First-principles data

Task: estimate the r2SCAN result for monoclinic Ba3RuO6(010) [#14].
Answer: E_surf 0.6 J/m²

Q: What does r2SCAN give for chalcopyrite copper aluminum selenide(211)?
A: The E_surf is 0.6 J/m².

Q: What does r2SCAN+rVV10 give for the (21-30) surface of BiInO2 [P63/mmc]?
A: The E_surf is 1.0 J/m².

Task: estimate the r2SCAN result for tetragonal ReNi(100) [#123] (spin-unpolarized).
Answer: E_surf 2.8 J/m²